Computed values

Task: estimate the r2SCAN meta-GGA result for an O vacancy with added F near the interface of SiO2 on the polar faces of 4H-SiC (in a-SiO2 0.9 Å from interface 1, the Si-face 4H-SiC(0001)/a-SiO2 interface) (remark: one site in one model; the passivant doesn't stay bonded at the defect; not checked against measurements).
Answer: binding energy (positive if bound) relative to interstitial F 3.2 Å into the amorphous SiO2 (Fermi level at the CBM of 4H-SiC) 0.71 eV